Simulation summary

According to r²SCAN, Fe2Ge (P-3m1) has a hyperbolic spectral bandwidth Δ(ħω) of 0.00 eV and an average interband dielectric loss factor ε″ over the 800–2500 nm band of 31.
According to r²SCAN, GaZnMg3 (C2/m) has a hyperbolic spectral bandwidth Δ(ħω) of 0.00 eV and an average interband dielectric loss factor ε″ over the 800–2500 nm band of 43.
At the r²SCAN+rVV10 level, Bi2GaIn6 (C2/m) shows a hyperbolic spectral bandwidth Δ(ħω) of 0.00 eV and an average interband dielectric loss factor ε″ over the 800–2500 nm band of 87.
At the r²SCAN level, SmB2C2 (P4/mbm) shows a hyperbolic spectral bandwidth Δ(ħω) of 0.05 eV and an average interband dielectric loss factor ε″ over the 800–2500 nm band of 7.0.
According to r²SCAN, Ga3Zn8La3 (C2/m) has a hyperbolic spectral bandwidth Δ(ħω) of 0.00 eV and an average interband dielectric loss factor ε″ over the 800–2500 nm band of 48.
According to r²SCAN, MgSc6Y (P-6m2) has a hyperbolic spectral bandwidth Δ(ħω) of 0.00 eV and an average interband dielectric loss factor ε″ over the 800–2500 nm band of 33.
At the r²SCAN level, Zn2Cu4Sc (I4/mmm) shows a hyperbolic spectral bandwidth Δ(ħω) of 0.00 eV and an average interband dielectric loss factor ε″ over the 800–2500 nm band of 39.
At the r²SCAN level, Ta3MgCa4N8 (R-3m) shows a hyperbolic spectral bandwidth Δ(ħω) of 0.00 eV and an average interband dielectric loss factor ε″ over the 800–2500 nm band of 0.85.
According to r²SCAN, Ba2MgPd3Sn4 (P-4m2) has a hyperbolic spectral bandwidth Δ(ħω) of 0.00 eV and an average interband dielectric loss factor ε″ over the 800–2500 nm band of 29.
At the r²SCAN level, Hf3GaN2 (P63/mmc) shows a hyperbolic spectral bandwidth Δ(ħω) of 0.00 eV and an average interband dielectric loss factor ε″ over the 800–2500 nm band of 40.
According to r²SCAN, AuSr2Ba2 (P4/mmm) has a hyperbolic spectral bandwidth Δ(ħω) of 0.00 eV and an average interband dielectric loss factor ε″ over the 800–2500 nm band of 26.
At the r²SCAN level, SnMg (Pmmn) shows a hyperbolic spectral bandwidth Δ(ħω) of 0.00 eV and an average interband dielectric loss factor ε″ over the 800–2500 nm band of 48.